Crystal & Symmetry & Theory & Mean distance from the Lu site to its 5 nearest neighbours [Å] \\
\hline
barium lutetium oxide (Ba2Lu2O5) & C2/m & r2SCAN & 2.181 \\